DFT results

HgIn (R-3m)
functional: r2SCAN+rVV10
current spin polarization (I_maj − I_min)/(I_maj + I_min): 0.00 %
rms electron velocity at the Fermi level: 14.29 10⁵ m/s
lowest Drude plasma frequency in any crystal direction: 9.13 eV
ρ_0λ: 8.4 10⁻¹⁶ Ω m²
ρλ along the best axis: 7.8 10⁻¹⁶ Ω m²
product of bulk resistivity and mean free path along the least favourable axis: 8.7 10⁻¹⁶ Ω m²

TaW3C4 (tantalum tungsten carbide) (P-6m2, hexagonal)
functional: r2SCAN meta-GGA
current spin polarization (I_maj − I_min)/(I_maj + I_min): 0.00 %
lowest Drude plasma frequency in any crystal direction: 3.90 eV
largest plasma energy ħω_p along any direction: 4.40 eV
ρ_0λ: 13.8 10⁻¹⁶ Ω m²
ρλ along the best axis: 12.8 10⁻¹⁶ Ω m²
product of bulk resistivity and mean free path along the least favourable axis: 16.3 10⁻¹⁶ Ω m²

MgAlB4 (magnesium aluminum boride) (Cmmm, orthorhombic)
functional: r2SCAN meta-GGA
current spin polarization (I_maj − I_min)/(I_maj + I_min): 0.00 %
lowest Drude plasma frequency in any crystal direction: 3.19 eV
largest plasma energy ħω_p along any direction: 7.57 eV
ρ_0λ: 20.1 10⁻¹⁶ Ω m²
ρλ along the best axis: 10.2 10⁻¹⁶ Ω m²
product of bulk resistivity and mean free path along the least favourable axis: 54.1 10⁻¹⁶ Ω m²

TiNi3 intermetallic (P63/mmc, hexagonal)
functional: r2SCAN meta-GGA
current spin polarization (I_maj − I_min)/(I_maj + I_min): 0.00 %
lowest Drude plasma frequency in any crystal direction: 2.07 eV
largest plasma energy ħω_p along any direction: 2.57 eV
ρ_0λ: 36.4 10⁻¹⁶ Ω m²
ρλ along the best axis: 21.6 10⁻¹⁶ Ω m²
product of bulk resistivity and mean free path along the least favourable axis: 55.3 10⁻¹⁶ Ω m²

Mg3Rh3In intermetallic (R-3m, rhombohedral)
functional: r2SCAN meta-GGA
current spin polarization (I_maj − I_min)/(I_maj + I_min): 0.00 %
lowest Drude plasma frequency in any crystal direction: 3.93 eV
largest plasma energy ħω_p along any direction: 4.29 eV
ρ_0λ: 18.7 10⁻¹⁶ Ω m²
ρλ along the best axis: 17.9 10⁻¹⁶ Ω m²
product of bulk resistivity and mean free path along the least favourable axis: 20.4 10⁻¹⁶ Ω m²

Ac3Sb2S2 (I213, cubic)
functional: r2SCAN meta-GGA
current spin polarization (I_maj − I_min)/(I_maj + I_min): 2 %
lowest Drude plasma frequency in any crystal direction: 2.18 eV
largest plasma energy ħω_p along any direction: 2.18 eV
ρ_0λ: 39.4 10⁻¹⁶ Ω m²
ρλ along the best axis: 39.4 10⁻¹⁶ Ω m²
product of bulk resistivity and mean free path along the least favourable axis: 39.4 10⁻¹⁶ Ω m²

Sn4Sb (tin antimonide) (I41/a, tetragonal)
functional: r2SCAN meta-GGA
current spin polarization (I_maj − I_min)/(I_maj + I_min): 0.00 %
lowest Drude plasma frequency in any crystal direction: 3.42 eV
largest plasma energy ħω_p along any direction: 3.57 eV
ρ_0λ: 26.9 10⁻¹⁶ Ω m²
ρλ along the best axis: 25.0 10⁻¹⁶ Ω m²
product of bulk resistivity and mean free path along the least favourable axis: 28.0 10⁻¹⁶ Ω m²

ordered CuSiAs1.5P0.5 (P21/m, monoclinic)
functional: r2SCAN meta-GGA
current spin polarization (I_maj − I_min)/(I_maj + I_min): 0.00 %
lowest Drude plasma frequency in any crystal direction: 0.73 eV
largest plasma energy ħω_p along any direction: 1.58 eV
ρ_0λ: 124.2 10⁻¹⁶ Ω m²
ρλ along the best axis: 68.8 10⁻¹⁶ Ω m²
product of bulk resistivity and mean free path along the least favourable axis: 257.0 10⁻¹⁶ Ω m²